r2SCAN gives an In atom (bonded to 5 O; 3.69 Å from the defect) at an O vacancy holding two H (charge +2; as one H on metal and a hydroxyl; the missing O was bonded to 3 Ga; nearest metals Ga at 2.0 Å, Ga at 2.1 Å, Ga at 2.3 Å, Ga at 2.8 Å and Ga at 3.1 Å) in amorphous In-Ga oxide (In:Ga = 1:2) (remark: such values missed their lab check, which had only other elements; a learned potential made the glass) a ¹¹⁵In NMR quadrupolar coupling parameter C_Q of 114 MHz and a ηQ of 0.74. r2SCAN gives an In atom (bonded to 5 O; 4.00 Å from the defect) at interstitial H (charge +1; as a hydroxyl; nearest metals In at 2.4 Å, Zn at 2.6 Å, In at 2.6 Å, In at 2.9 Å and Ga at 3.0 Å) in a-InGaZnO (In:Ga:Zn = 3:1:1) (remark: such values missed their lab check, which had only other elements; a learned potential made the glass) a ¹¹⁵In NMR quadrupolar coupling parameter C_Q of 116 MHz and a ηQ of 0.86. LAK on r²SCAN geometries predicts that an In atom (bonded to 5 O; to 6 O without the defect; 1.98 Å from the defect) at an O vacancy with one H 4.3 Å away (charge -1; as H on metal; the missing O was bonded to 2 In and 1 Ga; the metals nearest to the vacant site are In at 1.8 Å, In at 2.0 Å, In at 2.2 Å, In at 2.3 Å and In at 3.8 Å) in amorphous In-Ga-O with In:Ga = 2:1 (remark: such values missed their lab check, which had only other elements; a learned potential made the glass; it may ionize in a larger cell; metals trap two of the electrons, and in HSE06 such forms are almost never as stable as charge +1) has a ¹¹⁵In NMR quadrupolar coupling parameter C_Q of -152 MHz. LAK on r²SCAN geometries gives an In atom (bonded to 5 O at 2.03 to 2.28 Å) in amorphous In-Zn oxide (In:Zn = 1:2) (defect-free, quenched sample 4) (remark: such values missed their lab check, which had only other elements; a learned potential made the glass) a ¹¹⁵In NMR quadrupolar coupling parameter C_Q of 124 MHz. LAK on r²SCAN geometries gives an In atom (bonded to 5 O; to 6 O without the defect; 2.55 Å from the defect) at interstitial H (charge +1; as a hydroxyl; nearest metals In at 2.6 Å, In at 2.6 Å, In at 2.6 Å, In at 2.7 Å and In at 2.8 Å) in amorphous In2O3 (remark: such values missed their lab check, which had only other elements; a learned potential made the glass) a ¹¹⁵In NMR quadrupolar coupling parameter C_Q of -233 MHz. r2SCAN predicts that an In atom (bonded to 6 O; 3.88 Å from the defect) at an O vacancy (charge 0; the missing O was bonded to 1 In and 2 Ga; nearest metals In at 1.5 Å, Ga at 1.8 Å, Ga at 2.5 Å, Ga at 3.0 Å and Ga at 3.6 Å) in amorphous In-Ga-O with In:Ga = 1:1 (remark: such values missed their lab check, which had only other elements; a learned potential made the glass) has a ¹¹⁵In NMR quadrupolar coupling parameter C_Q of 232 MHz and a ηQ of 0.15. HSE06 on r²SCAN geometries predicts that an In atom (bonded to 5 O; to 6 O without the defect; 3.18 Å from the defect) at an O vacancy holding two H (charge +2; as one H on metal and a hydroxyl; the missing O was bonded to 3 In and 1 Zn; nearest metals Zn at 1.8 Å, In at 2.2 Å, In at 2.3 Å, In at 2.8 Å and In at 3.0 Å) in amorphous In-Zn-O with In:Zn = 1:1 (remark: such values missed their lab check, which had only other elements; a learned potential made the glass) has a ¹¹⁵In NMR quadrupolar coupling parameter C_Q of 183 MHz. r2SCAN gives an In atom (bonded to 4 O; to 6 O without the defect; 2.56 Å from the defect) at an O vacancy (charge +2; the missing O was bonded to 3 In and 1 Ga; nearest metals Ga at 2.3 Å, In at 2.6 Å, In at 2.6 Å, In at 2.6 Å and Zn at 2.7 Å) in a-InGaZnO (In:Ga:Zn = 4:1:1) (remark: such values missed their lab check, which had only other elements; a learned potential made the glass) a ¹¹⁵In NMR quadrupolar coupling parameter C_Q of 210 MHz and a ηQ of 0.83. HSE06 on r²SCAN geometries predicts that an In atom (bonded to 6 O; 2.78 Å from the defect) at interstitial H (charge -1; as H on metal; nearest metals Zn at 1.7 Å, Zn at 2.0 Å, In at 2.4 Å, In at 2.8 Å and Ga at 3.6 Å) in a-InGaZnO (In:Ga:Zn = 2:3:1) (remark: such values missed their lab check, which had only other elements; a learned potential made the glass; usually not the lowest form at this charge; includes a lasting rearrangement of the glass) has a ¹¹⁵In NMR quadrupolar coupling parameter C_Q of 266 MHz. HSE06 on r²SCAN geometries gives an In atom (bonded to 5 O; 3.20 Å from the defect) at interstitial H (charge -1; as H on metal; nearest metals In at 1.8 Å, In at 2.0 Å, Zn at 2.4 Å, Zn at 2.7 Å and In at 3.2 Å) in a-InGaZnO (In:Ga:Zn = 2:1:2) (remark: such values missed their lab check, which had only other elements; a learned potential made the glass; usually not the lowest form at this charge) a ¹¹⁵In NMR quadrupolar coupling parameter C_Q of -123 MHz. LAK on r²SCAN geometries gives an In atom (bonded to 5 O; 3.19 Å from the defect) (the higher in coupling of 2 such) at interstitial H (charge +1; as a hydroxyl; nearest metals In at 2.5 Å, In at 2.6 Å, In at 2.7 Å, In at 2.8 Å and In at 3.2 Å) in amorphous In-Zn-O with In:Zn = 5:1 (remark: such values missed their lab check, which had only other elements; a learned potential made the glass) a ¹¹⁵In NMR quadrupolar coupling parameter C_Q of 294 MHz. LAK on r²SCAN geometries predicts that an In atom (bonded to 5 O at 2.08 to 2.20 Å) in a-InGaZnO (In:Ga:Zn = 1:4:1) (defect-free, quenched sample 3) (remark: such values missed their lab check, which had only other elements; a learned potential made the glass) has a ¹¹⁵In NMR quadrupolar coupling parameter C_Q of 234 MHz. HSE06 on r²SCAN geometries gives an In atom (bonded to 5 O; to 6 O without the defect; 2.44 Å from the defect) at an O vacancy holding one H (charge +1; as H on metal; the missing O was bonded to 4 In; nearest metals In at 2.1 Å, In at 2.2 Å, In at 2.4 Å, In at 2.7 Å and Zn at 3.0 Å) in a-InGaZnO (In:Ga:Zn = 2:1:3) (remark: such values missed their lab check, which had only other elements; a learned potential made the glass) a ¹¹⁵In NMR quadrupolar coupling parameter C_Q of 350 MHz. HSE06 on r²SCAN geometries predicts that an In atom (bonded to 6 O; 3.32 Å from the defect) at interstitial H (charge -1; as H on metal; nearest metals Zn at 1.7 Å, In at 1.9 Å, In at 2.7 Å, In at 3.1 Å and In at 3.2 Å) in amorphous In-Zn oxide (In:Zn = 2:1) (remark: such values missed their lab check, which had only other elements; a learned potential made the glass; usually not the lowest form at this charge) has a ¹¹⁵In NMR quadrupolar coupling parameter C_Q of 264 MHz. LAK on r²SCAN geometries predicts that an In atom (bonded to 5 O at 2.07 to 2.19 Å) (the lower in coupling of 2 such) in a-InGaZnO (In:Ga:Zn = 3:2:1) (defect-free, quenched sample 6) (remark: such values missed their lab check, which had only other elements; a learned potential made the glass) has a ¹¹⁵In NMR quadrupolar coupling parameter C_Q of -88 MHz. HSE06 on r²SCAN geometries predicts that an In atom (bonded to 4 O and 1 H; to 5 O without the defect; 1.92 Å from the defect) at an O vacancy holding two H (charge +2; as one H on metal and a hydroxyl; the missing O was bonded to 2 In and 2 Zn; nearest metals In at 1.9 Å, Zn at 2.1 Å, Zn at 2.2 Å, Ga at 3.1 Å and In at 3.2 Å) in a-InGaZnO (In:Ga:Zn = 1:1:4) (remark: such values missed their lab check, which had only other elements; a learned potential made the glass; the sign means little, as η is near 1) has a ¹¹⁵In NMR quadrupolar coupling parameter C_Q of 201 MHz. HSE06 on r²SCAN geometries gives an In atom (bonded to 6 O; 2.75 Å from the defect) at interstitial H (charge +1; as a hydroxyl; nearest metals In at 2.6 Å, In at 2.6 Å, In at 2.7 Å, In at 2.7 Å and In at 2.8 Å) in a-InGaZnO (In:Ga:Zn = 5:1:3) (remark: such values missed their lab check, which had only other elements; a learned potential made the glass) a ¹¹⁵In NMR quadrupolar coupling parameter C_Q of -124 MHz. HSE06 on r²SCAN geometries predicts that an In atom (with a share of the trapped electrons; neighbours O at 2.20, 2.29, 2.30, 2.37 and 2.38 Å; nearest metal Ga at 2.80 Å; 2.0 Å from the defect) at an O vacancy with one H 3.3 Å away (charge -1; as H on metal; the missing O was bonded to 2 Ga and 1 Zn; the metals nearest to the vacant site are Ga at 1.6 Å, In at 2.0 Å, Ga at 2.2 Å, Zn at 3.3 Å and In at 3.7 Å) in a-InGaZnO (In:Ga:Zn = 10:1:1) (remark: such values missed their lab check, which had only other elements; a learned potential made the glass; it may ionize in a larger cell; metals trap two of the electrons, and in HSE06 such forms are almost never as stable as charge +1; includes a lasting rearrangement of the glass) has a ¹¹⁵In NMR quadrupolar coupling parameter C_Q of -155 MHz and a ηQ of 0.72. LAK on r²SCAN geometries gives an In atom (bonded to 6 O; 3.41 Å from the defect) at an O vacancy with one H 3.7 Å away (charge -1; as H on metal; the missing O was bonded to 2 In and 1 Ga; the metals nearest to the vacant site are In at 2.0 Å, In at 2.0 Å, In at 3.4 Å, In at 3.4 Å and In at 3.5 Å) in amorphous In-Ga-O with In:Ga = 3:1 (remark: such values missed their lab check, which had only other elements; a learned potential made the glass; metals trap two of the electrons, and in HSE06 such forms are almost never as stable as charge +1) a ¹¹⁵In NMR quadrupolar coupling parameter C_Q of 314 MHz. r2SCAN gives an In atom (with a share of the trapped electrons; neighbours O at 2.16, 2.25, 2.27 and 2.28 Å; nearest metal Zn at 2.72 Å; 1.8 Å from the defect) at an O vacancy (charge 0; the missing O was bonded to 2 In and 2 Zn; nearest metals Zn at 1.4 Å, In at 1.8 Å, Zn at 2.3 Å, In at 3.1 Å and Zn at 3.2 Å) in a-InGaZnO (In:Ga:Zn = 1:3:2) (remark: such values missed their lab check, which had only other elements; a learned potential made the glass) a ¹¹⁵In NMR quadrupolar coupling parameter C_Q of -319 MHz and a ηQ of 0.85. HSE06 on r²SCAN geometries predicts that an In atom (with a share of the trapped electrons; neighbours O at 2.12, 2.12, 2.16 and 2.50 Å; nearest metal Zn at 2.69 Å; 1.7 Å from the defect) at an O vacancy with one H 2.5 Å away (charge -1; as H on metal; the missing O was bonded to 2 In and 2 Zn; the metals nearest to the vacant site are In at 1.7 Å, Zn at 1.8 Å, In at 2.1 Å, Zn at 2.3 Å and Ga at 3.4 Å) in amorphous InGaZnO4 of low density (5.24 g/cm³) (remark: such values missed their lab check, which had only other elements; a learned potential made the glass; it may ionize in a larger cell; metals trap two of the electrons, and in HSE06 such forms are almost never as stable as charge +1) has a ¹¹⁵In NMR quadrupolar coupling parameter C_Q of -334 MHz and a ηQ of 0.53. HSE06 on r²SCAN geometries gives an In atom (with a share of the trapped electrons; neighbours O at 2.13, 2.17 and 2.25 Å; nearest metal In at 2.95 Å; 1.88 Å from the defect) at an O vacancy with one H 3.5 Å away (charge -1; as H on metal; the missing O was bonded to 3 In and 1 Zn; the metals nearest to the vacant site are In at 1.9 Å, In at 2.2 Å, In at 2.2 Å, In at 2.4 Å and Zn at 2.9 Å) in a-InGaZnO (In:Ga:Zn = 4:2:3) (remark: such values missed their lab check, which had only other elements; a learned potential made the glass; it may ionize in a larger cell; metals trap two of the electrons, and in HSE06 such forms are almost never as stable as charge +1) a ¹¹⁵In NMR quadrupolar coupling parameter C_Q of -237 MHz and a ηQ of 0.62.